First-principles data

BEEF-vdW on rescaled rev-vdW-DF2 geometries gives interstitial hydrogen just below the iridium (111) surface (9 H* per cell, areal density 15.5 nm⁻², weakest-binding one moved to its minimum-energy site 2.15–4.3 Å under the surface, other H* staying adsorbed) (remark: the same calculation in rev-vdW-DF2 missed its lab check on pure metals) an E_rel with respect to H_ads of 1.28 eV.
rev-vdW-DF2 gives H absorbed interstitially below the stepped Mo(321) surface (6 H* per cell, areal density 10.8 nm⁻², weakest-binding one moved to its minimum-energy site 2.15–4.3 Å under the surface, other H* staying adsorbed) (remark: this method missed its lab check on pure metals) an E_rel with respect to H_ads of 1.25 eV.